Simulation summary

Calculations on InSe [C2/m, monoclinic] (-0.5% biaxial strain in the (100) plane) with optPBE-vdW (remark: doubtful: the k-points may have missed a band edge, or a crossing of bands) yield a calculated min. direct gap of 1.186 eV. In the lab, unstrained InSe (rhombohedral, R3m) shows a smallest direct gap of 1.35 eV.

With SCAN+rVV10, we obtain for Nb2Os3Sn2 [R3m] a volume per atom of 17.5 Å³ per atom.

Calculations on Ga4Y3N7 [R3m, rhombohedral] with PET-OMat-S (machine-learned potential) (remark: without LO-TO splitting) yield a highest Γ-point phonon frequency of 619 cm^-1.

With WC, we obtain for a freestanding sheet of NbS2 a WF of 5.28 eV.

With PBEsol, we obtain for Cs6TaNbPo8 [P-43m, cubic] an enthalpy of formation of -0.53 eV atom⁻¹.

Calculations on Y5PAs4 [Immm] (+2.4% biaxial strain in the (001) plane) with r²SCAN yield a longest P–neighbour distance in the first coordination sphere of 2.968 Å and a strain perpendicular to the (001) plane of -1.332 %.

Calculations on V2WO8 [P1, triclinic] (Cm order with 50% unlike pairs) with r2SCANh yield a calculated band gap of 1.62 eV.

With r2SCAN+rVV10, we obtain for GeSc4STe6 [P-3m1] a calculated band gap of 0.27 eV.